{"formula": "ordered K0.25Rb0.75H", "sg": "Pm-3m", "xc": "PBEsol", "heat of formation [eV/atom]": -0.19}
{"formula": "TaMoAs2I2", "sg": "Cm", "case": "two-dimensional crystal, thickness 1 layer", "xc": "MACE-MPA-0 (machine-learned potential)", "remark": "doubtful: it includes the strain energy of another functional's geometry", "heat of formation [eV/atom]": -0.06}
{"formula": "HfWC", "sg": "P3m1", "xc": "PW91", "remark": "doubtful: it includes the strain energy of another functional's geometry", "heat of formation [eV/atom]": -0.46}
{"formula": "InGaBi2", "sg": "P-4m2", "xc": "PET-OMat-S (machine-learned potential)", "heat of formation [eV/atom]": 0.06}